Simulation summary

compound, space group, theory, remark, ω_max(Γ) [cm-1]
In4Ga2P3Sb3, #156, PET-OMAD-S (machine-learned potential), without LO-TO splitting, 335